Calculated properties

## α-Al2O3 in R-3c, Cu on Al's site, charge +1, spin 1/2, about C1 symmetry
r²SCAN on HSE06 geometries results
net spin on all the Al atoms: 0.00 electrons
net spin on all the Cu atoms: 0.48 electrons
net spin on all the O atoms: 0.52 electrons